DFT results

When HfTaSi2 (R-3m) (+2% uniaxial strain along [11-20]) is calculated with DFT-PBE, the mean atomic volume is 18.2 Å^3/atom. We ran DFT-PBE on Cu₂GaAlSe₄ (I4̄, no. 82) and found that its mean atomic volume is 22.4 Å^3/atom. We ran PET-OMat-S+D3(BJ) (machine-learned potential) on GaB₃N₂P₂ (Imm2, no. 44) and found that its mean atomic volume is 14.0 Å^3/atom. When Ti₂S₃Se (P3m1, no. 156) is calculated with DFT (LDA), the mean atomic volume is 18.4 Å^3/atom.